{"formula": "Sc2ReB2", "sg": "P4/mbm", "xc": "a learned potential, which relaxed it where DFT didn't", "volume from machine-learning force field relaxation without DFT refinement [Å^3/atom]": 12.89, "MLIP formation energy of the MLIP-relaxed structure [eV/atom]": -0.413, "ML-predicted energy above hull at the ML-relaxed geometry [meV per atom]": 219}
{"formula": "ZnMg3O4", "sg": "I4/mmm, No. 139", "case": "temperature: 300, carriers: holes, doping: 19", "xc": "AMSET in r2SCAN", "μp at room temperature from AMSET [cm² V⁻¹ s⁻¹]": 49, "Seebeck coefficient calculated with AMSET at room temperature and a hole concentration of 10¹⁹ cm⁻³ [μV K⁻¹]": 371, "p-type PF_max (AMSET, 300 K) [μW/(cm K²)]": 16.5}
{"formula": "CuNb2Ti2Ge", "sg": "F222, No. 22", "xc": "PBEsol", "cell volume per atom [Å^3/atom]": 16}
{"formula": "YNaCl4", "sg": "P-1, No. 2", "xc": "r2SCAN+rVV10", "D_calc [g/cm³]": 2.88, "energy relative to competing phases [meV per atom]": -4, "E_coh [eV/atom]": 4.31}
{"formula": "AcTlTe2", "sg": "R-3m, No. 166", "case": "gap: HSE06, wavelength: 589, thickness: 500", "xc": "PBE with spin-orbit coupling, by independent particles and with the shift to HSE06's gap, where absorption reaches 1 per μm", "remark": "by direct transitions alone, 0.69 eV above the indirect gap", "photon energy at which the absorption coefficient reaches 1 μm⁻¹ with spin-orbit coupling [eV]": 2.29}
{"formula": "LiH2AsO4 (lithium dihydrogen arsenate)", "sg": "Fdd2, No. 43", "xc": "r2SCAN+rVV10, at 0 K, by one route", "Ps [μC/cm²]": 24.6}
{"formula": "glaserite-type Cr2NaK3O8", "xc": "r2SCAN", "static dielectric constant": 9}
{"formula": "2H-cadmium iodide", "observed": "CdI2 (phase not stated): electronic permittivity 4.6 (in the basal plane, infrared reflectivity)", "xc": "r2SCAN", "high-frequency dielectric constant ε∞": 4.50, "frequency of the lowest Γ-point optical mode [cm⁻¹]": 52, "highest zone-centre phonon wavenumber with the longitudinal-optical (LO) correction [cm⁻¹]": 146, "minimum principal static dielectric constant εs,min": 4.53}
{"formula": "Ba3Sb2Te4F4", "sg": "P3m1, No. 156", "xc": "r2SCAN+rVV10", "D_calc [g/cm³]": 5.61, "energy relative to competing phases [meV per atom]": 72, "E_coh [eV/atom]": 4.25}
{"formula": "MnCsP", "sg": "P4/nmm, No. 129", "xc": "r2SCAN+rVV10", "vertical energy spacing from the valence band edge to the next band below [eV]": 0.00, "minimum interband spacing to the next-higher band over near-edge electron states [eV]": 0.02, "minimum splitting between the top two valence bands near the VBM [eV]": 0.00}
{"formula": "Sr2YNbO6", "sg": "P21/c", "xc": "r2SCAN", "remark": "without LO-TO splitting", "highest-frequency Γ mode without LO–TO splitting [cm⁻¹]": 780}
{"formula": "β-zirconium diiodide", "xc": "r2SCAN+rVV10", "300 K lattice thermal conductivity (LTC) in the lowest-κ direction from r2SCAN Boltzmann transport calculations [W/(m·K)]": 0.72, "fraction of the phonon thermal conductivity carried by interband tunneling at room temperature (r2SCAN BTE) [%]": 1, "mean fractional phonon linewidth ⟨Γ/ω⟩ at room temperature from vdW-corrected r²SCAN [%]": 1.1, "maximum-to-minimum directional phonon thermal conductivity ratio at room temperature from vdW-corrected r²SCAN": 10.6, "Λ at κ_cum/κL = 0.5 (r2SCAN phonon BTE, 300 K) [nm]": 44.6, "average lattice thermal conductivity κL at room temperature without isotope scattering (Boltzmann transport equation, r2SCAN) [W/(m·K)]": 4.56}
{"formula": "NaKB2O4", "sg": "R32, No. 155", "xc": "HSE06", "calculated Eg [eV]": 5.8}
{"formula": "LiBF4 (lithium tetrafluoroborate)", "sg": "I-4, No. 82", "xc": "r2SCAN", "static dielectric constant": 3}
{"formula": "Pd2CaSrH4", "sg": "P4/mmm, No. 123", "xc": "r2SCAN", "electrical resistivity of a square nanowire 8 nm wide at room temperature (r2SCAN) [micro-ohm cm]": 13.7}
{"formula": "ZnMg", "sg": "P63/mmc, No. 194", "xc": "PBEsol, harmonic", "lowest non-acoustic phonon frequency at Γ using the PBEsol functional (negative values denote imaginary modes) [cm⁻¹]": 65, "highest zone-centre vibrational frequency in PBEsol neglecting LO–TO splitting [cm⁻¹]": 315, "lowest cell-doubling zone-boundary phonon frequency from PBEsol (imaginary frequencies given as negative) [cm⁻¹]": -14, "largest imaginary phonon frequency from PBEsol (shown as negative, 0 if none) [cm⁻¹]": -14, "maximum phonon frequency (PBEsol) [cm⁻¹]": 315}